Calculated properties

Formula	Symmetry	Theory	Result
Ti3CrCo2	P4/mmm	r²SCAN	imaginary part of the dielectric constant due to interband transitions at 0.5 eV 54; imaginary part of the dielectric constant due to interband transitions at 0.75 eV 42; imaginary part of the dielectric constant due to interband transitions at 1 eV 22; imaginary part of the dielectric constant due to interband transitions at 1.25 eV 17; imaginary part of the dielectric constant due to interband transitions at 1.5 eV 20; imaginary part of the dielectric constant due to interband transitions at 2 eV 20
RaPb<sub>2</sub>S<sub>3</sub>	Immm	r²SCAN+rVV10 shifted to the HSE06 gap	n<sub>a</sub>(589 nm) 3.28; refractive index at 589 nm for light polarized along b 3.73; real part of the refractive index for E ∥ c at 589 nm 3.23
Zr<sub>3</sub>CoZn	C2/m	r²SCAN	volume-normalised absorption cross-section of a small spherical particle in water over 400–700 nm 16 μm²/μm³; volume-normalised absorption cross-section of a small spherical particle in water over 700–1350 nm 4.0 μm²/μm³
Sc7Sn3	Immm	r²SCAN	average Bader charge of Sc 1.02 e; average Bader charge of Sn -2.34 e
UCl₂F₂	C2/m	r²SCAN+rVV10	in-plane m<sub>h</sub>* 15 m₀; hole DOS effective mass 8.7 m₀; N<sub>v</sub> at 300 K 6.4e+20 cm^-3; splitting between the top valence band and the next same-spin band 0.00 eV; absolute VBM↑–VBM↓ separation 2.19 eV
HoNi₅Si₃	Pnma	r²SCAN	average Bader charge of Ho 1.63 e; average Bader charge of Ni -0.42 e; average Bader charge of Si 0.15 e
FeCoIr2	P4/mmm	r²SCAN	Fermi-level DOS including spin-orbit effects 0.65 per eV per atom; atomization energy per atom with SOC 5.56 eV/atom
C<sub>13</sub>H<sub>10</sub>CuN<sub>2</sub>O<sub>4</sub>	P2<sub>1</sub>	r²SCAN+rVV10	ρ<sub>calc</sub> 1.87 g/cm3
SrCaCu<sub>2</sub>H<sub>6</sub>	C2/c	r²SCAN	3d orbital population per Cu atom (occupied states) 9.8; VBM-referenced center of mass of the occupied Cu 3d partial DOS -2.08 eV; 1s orbital population per H atom (occupied states) 1.5; VBM-referenced center of mass of the occupied H 1s partial DOS -3.89 eV
Au<sub>4</sub>Zn<sub>3</sub>Ga	I4/mmm	r²SCAN	cell volume per atom 15.9 Å3/atom
Ca2SnBi	P4/mmm	r²SCAN+rVV10	width of the energy range where the principal components of Re ε differ in sign 0.82 eV; average interband ε₂ between 800 and 2500 nm 8.9
MgTeCl<sub>6</sub>	C2/m	r²SCAN+rVV10	hole DOS effective mass 4.2 m₀; N<sub>v</sub> at 300 K 2.1e+20 cm^-3; energy separation between the two highest valence bands 0.62 eV